First-principles data

When n-type carriers in Na₃Sn₂ClF₆ in R-3c, No. 167 is calculated with r2SCAN + SOC, the thermopower S with 1e+18 carriers/cm³ at 600 K is -659 μV K⁻¹, the thermopower S with 1e+19 carriers/cm³ at 600 K is -461 μV K⁻¹, the thermopower S with 1e+20 carriers/cm³ at 600 K is -263 μV K⁻¹ and the thermopower S with 1e+21 carriers/cm³ at 600 K is -90 μV K⁻¹. When holes in the valence band of barium orthothiophosphate in P-3m1, No. 164 is calculated with HSE06 + SOC, the thermopower S with 1e+18 carriers/cm³ at 600 K is 600 μV K⁻¹, the thermopower S with 1e+19 carriers/cm³ at 600 K is 402 μV K⁻¹, the thermopower S with 1e+20 carriers/cm³ at 600 K is 212 μV K⁻¹ and the thermopower S with 1e+21 carriers/cm³ at 600 K is 103 μV K⁻¹.